- C5Si2Ti2V (space group P3m1, no. 156), on the lattice of NbTi2Si2C5: r2SCAN meta-GGA transverse speed of sound in a polycrystal 4.551 km/s, elastic Debye temperature 656.4 K
- titanium monosilicide (TiSi) (space group P4/mmm, no. 123), on the lattice of TiAl: SG4 (remark: doubtful) density of states within about 0.2 eV of the Fermi level 0.627 states/eV per atom
- B2Hf3N (space group P-3m1, no. 164): PBEsol+D3(BJ)-ATM density of states within about 0.2 eV of the Fermi level 0.238 states/eV per atom
- Mo2Co4PtGeSi4 (space group I4mm): MACE-MPA-0 (machine-learned potential) bulk modulus 244 GPa
- Ru2Si4Ti3V (space group Amm2, no. 38), +3% uniaxial strain along [010], other dimensions held: r2SCAN meta-GGA net moment 0.1 μB per atom
- Pd3Si5Ti (space group Imm2, no. 44): MACE-MPA-0 (machine-learned potential) (remark: without LO-TO splitting) top optical phonon 310 cm⁻¹
- Hf2TlN (space group R3m): MACE-MPA-0 (machine-learned potential) (remark: without LO-TO splitting) top optical phonon 384 cm⁻¹
- C2Sc (space group C2/m, no. 12): r2SCAN meta-GGA bulk modulus 128 GPa